Q: What does HSE06 give for Sc₂GaN₃ (P2₁/m) (in the Sc₂InN₃ lattice)?
A: The theoretical direct band gap is 2.002 eV.

Q: What does HSE12s give for MoPtNi2 (I-4m2)?
A: The theoretical Eg is 0.00 eV.